Simulation summary

| formula | symmetry | functional | remark | formation energy from the elements [eV/atom] |
|---|---|---|---|---|
| Pb2CdSnTe4 | R3m | HSE | doubtful: it includes the strain energy of another functional's geometry | -0.39 |